Simulation summary

HSE06@PBE predicts that a neutral oxygen-site vacancy (site 3 of 3) in beta-Li3AsO4 (32-atom cell) has a calculated largest gap near EF of 5.072 eV and a calculated HOMO-LUMO energy gap ΔEHL of 5.072 eV.